First-principles data

Cd on Ga's site next to Mn on Ga's site in wurtzite GaN (P63mc) (charge -1, spin 2, about Cs symmetry, nucleus: Ga with 4 N at 1.92 to 1.96 Å, 3.2 Å from the atom with the most spin, mean of 2 alike) was studied in r²SCAN on HSE06 geometries (remark: the isotropic part lacks core polarization; in a test radical the isotropic part was over 25% off the all-electron value), where its ⁶⁹Ga isotropic hyperfine coupling equals 15.7 MHz and its ⁶⁹Ga anisotropic hyperfine parameter b (A∥ = a + 2b) equals 0.95 MHz.
A Zn atom (bonded to 4 O; to 5 O without the defect; 2.47 Å from the defect) at an O vacancy holding two H (charge 0; as two H on metals; the missing O was bonded to 3 In and 1 Zn; nearest metals In at 2.0 Å, In at 2.1 Å, Zn at 2.5 Å, In at 2.6 Å and Zn at 3.2 Å) in amorphous In-Ga-Zn oxide (In:Ga:Zn = 2:1:3) was studied in r²SCAN (remark: such values missed their lab check; a learned potential made the glass), where its ⁶⁷Zn quadrupole coupling constant (C_Q) equals 21.2 MHz and its EFG asymmetry parameter η equals 0.55.
Within r²SCAN, magnesium diffusing by the vacancy mechanism in Ta$_2$N (P$\bar{3}$1m) (on Ta's site, paired with a vacancy of Ta) is found to have a q$_{Bader}$(Mg) at the transition state of 1.65 e, a local magnetic moment on Mg in the transition state of 0 Bohr magnetons, a relaxation volume ΔV$_{rel}$ at the transition state of -0.6 Å^3 and a minimum Mg-N distance at the transition state of 2.19 Å.
Within RPBE on rescaled r²SCAN geometries, the Cu-Cl pair (Cu on Mo's site and Cl on Mo's site) in Mo (Im$\bar{3}$m) (108-site supercell, 4.12 Å apart, on lattice sites 4.46 Å apart, sharing 3 host neighbours) (remark: the same calculation in r2SCAN missed its lab check on indium's pairs in Cu and Ag) is found to have an E$_b$ (positive if bound) of 0.038 eV.
diffusion of the pair of substitutional Cl and a vacancy on Al sites along the (112)[1-10] symmetric tilt grain boundary in θ-CuAl2 was studied in RPBE (remark: not checked against measurements), where its segregation energy relative to the same defect in bulk CuAl$_2$ (negative = favourable) equals -0.96 eV.
Within HSE, Ca on Al's site next to Zr on Al's site in α-Al2O3 (R-3c) (charge -1, spin 1/2, about C3 symmetry, nucleus: Zr with 6 O at 2.07 to 2.14 Å, part of the defect and with the most spin) (remark: hardly checked against measurements for such a metal; much of the isotropic part may be the PAW potential's error; the isotropic part is numerically unsure by about 3 MHz; the orbital term is left out, and may be large; the isotropic part lacks core polarization) is found to have an a$_{iso}$(⁹¹Zr) of 68.5 MHz.
Within r²SCAN, diffusion of the Co self-interstitial along the coincidence interface of Si-terminated CoSi2(111) with bcc Ta(110) (matched at 5:8 surface cells, rotated by 24.7°, Ta strained by 0.5% and -1.5%) (remark: this method missed its lab check; an idealized interface) is found to have a migration energy along [$\bar{1}$01] of 2.73 eV, a migration energy along [1$\bar{2}$1] of 2.73 eV, a lowest-direction migration energy relative to bulk of 0.03 eV and a migration barrier in the easiest direction minus the bulk's, plus the segregation energy of 0.25 eV.
Within r²SCAN+rVV10, the reaction N-H* + Y(MeCp)3 → N-Y(MeCp)2* + MeCpH (first ligand exchange) on β-Si$_3$N$_4$(0001) surface with 6.0 NH$_2$/nm² and 6.0 NH/nm² (1.50 nm² cell) is found to have a Hirshfeld partial charge of the reacting H at the TS of 0.04 e, a Hirshfeld partial charge of the reacting Y at the TS of 0.72 e, a vacuum-referenced highest occupied level of the reacted slab once any volatile product has desorbed of -4.27 eV, an E$_{LUMO}$ − E$_{vac}$ of the slab after reaction, with any gaseous byproduct removed of -1.73 eV and a post-step minus pre-step surface dipole moment per cell (outward positive, any released gas excluded) of -0.02 e Å.
Within r²SCAN ΔSCF on r²SCAN+rVV10 geometries, a C atom (in C5H16NSi, which has no bond to the surface; bonded to 3 H and N; one of 2 alike) of reacted SiMe3(NMe2) (turned into C5H16NSi (with H from the slab, with no bond to the surface)) on α-quartz SiO2(10-10) with 7.6 vicinal silanols per nm² (coverage 0.76 per nm²) (remark: not checked against measurements; other products may be lower) is found to have a C 1s core-level shift (CLS) from the C site with 3 H and one N as nearest neighbors in an isolated DMATMS molecule of 0.99 eV, a C 1s core-level shift in the initial-state approximation, referenced to C bonded to 3 H and N in gaseous Me3SiNMe2 of 1.73 eV and a ΔBE_FS(C 1s) (final-state term, vs C bonded to 3 H and N in gas-phase Me3SiNMe2) of -0.74 eV.
a single Hf adatom at an A step (with a square microfacet) of Ru(0001) was studied in RPBE, where its ΔE(terrace → step foot) equals -1.097 eV.
w-ZnO with 2.08% Ce and 2.08% compensating vacancies on the cation sublattice (stress-free, one quasi-random Zn46CeO48 cell, single domain) was studied in HSE (remark: not checked against measurements), where its piezoelectric stress coefficient e$_{33}$ equals 1.17 C m⁻², its piezoelectric stress coefficient e$_{31}$ equals -0.45 C m⁻², its piezoelectric stress coefficient e$_{15}$ equals -0.38 C m⁻² and its effective piezoelectric stress coefficient e$_{31}$,f of a clamped film equals -0.98 C m⁻².
Within RPBE//rev-vdW-DF2, the reaction dmap* → CH3N(CH3)CH2C(CH3)O* + H* on Al/Ni-terminated NiAl(110) precovered with 6.4 O per nm² (0.94 nm² cell, dmap: 1-dimethylamino-2-propoxide) (remark: the barrier may be too high, as the path starts above the reactants' lowest state; the surface itself rearranges; the search may have missed a lower arrangement of the layer) is found to have an E$_a$ from the adsorbed reactant of 1.26 eV and a transition-state energy relative to that on the clean surface, both referenced to the gas phase of -0.51 eV.